Formula, Space group, Case, Functional, Remark, Result
"NiCp2 adsorbed on hydroxylated monoclinic HfO2(-111), with 2.3 terminal OH and 2.3 bridging OH per nm²", -, "coverage 0.76 per nm², intact", ωB97M-V//r²SCAN+rVV10, not checked against measurements, adsorption energy (negative if bound) -0.95 eV
α-cristobalite SiO2(101) with 4.9 single silanols per nm², -, "reaction O-H* + GaMe3 → O-GaMe2* + CH4 (first ligand exchange), 1.63 nm² cell", HSE06-D3(BJ)//r²SCAN+rVV10, not checked against measurements, "adsorption energy before reaction (negative if bound) -0.83 eV; reaction energy (from the separated reactants to the separated products) -1.44 eV; reaction energy (from the separated reactants to the separated products, at the best site found) -1.70 eV; reaction energy (from the separated reactants to the adsorbed products, before desorption) -1.63 eV; desorption energy of the gaseous product 0.19 eV"
amorphous oxide with a metal composition of In:Ga:Zn = 5:1:3, -, "Ga atom (bonded to 4 O at 1.83 to 1.87 Å), defect-free, quenched sample 1", LAK on r²SCAN geometries, such values missed their lab check; a learned potential made the glass, quadrupole coupling C_Q of ⁷¹Ga 16.9 MHz
low-density non-crystalline InGaZnO4 (mass density 5.24 g/cm³), -, "In atom (bonded to 5 O; 2.99 Å from the defect) at interstitial H (charge -1; as H on metal; nearest metals Zn at 1.7 Å, Zn at 1.8 Å, Zn at 2.9 Å, In at 3.0 Å and Ga at 3.6 Å)", DFT (r2SCAN), "such values missed their lab check, which had only other elements; a learned potential made the glass; usually not the lowest form at this charge; includes a lasting rearrangement of the glass", quadrupole coupling C_Q of ¹¹⁵In -396 MHz; field-gradient asymmetry η 0.47
single Zn_Ru defect on a site 2.3 Å under the stepped (10-15) surface of Ru, -, -, BEEF-vdW on rescaled rev-vdW-DF2 geometries, the same calculation in rev-vdW-DF2 missed its lab check on pure metals, "substitution energy (Zn taken from solid Zn, Ru returned to solid Ru) 0.21 eV; segregation energy (from the like site 3.9 Å deep, negative if this site is favored) -0.16 eV"
titanium mononitride (TiN), Fm-3m, "vacancy-mediated migration of Cu, on N's site, paired with a vacancy of N", RPBE on r²SCAN geometries, the same calculation in r2SCAN missed its lab check, activation energy of diffusion at a fixed vacancy concentration 2.53 eV
"oxygen vacancy in amorphous mixed Ga–Zn oxide, metal ratio Ga:Zn = 2:1", -, "32 sampled sites that can trap electrons, Fermi level at the conduction band minimum", DFT (r2SCAN), a learned potential made the glass; not checked against measurements, share of sites whose stable charge is 0 75 %; share of sites whose stable charge is +2 25 %
amorphous Ga2O3, -, "O atom (neighbours Ga at 1.84 Å (which has 4 O), Ga at 1.90 Å (5 O), Ga at 1.91 Å (5 O); 3.94 Å from the defect) at an O vacancy holding two H (charge 0; as two H on metals; the missing O was bonded to 3 Ga; nearest metals Ga at 1.7 Å, Ga at 1.9 Å, Ga at 2.1 Å, Ga at 2.9 Å and Ga at 3.2 Å)", DFT (r2SCAN), such values missed their lab check; a learned potential made the glass, quadrupole coupling C_Q of ¹⁷O 5.90 MHz; field-gradient asymmetry η 0.76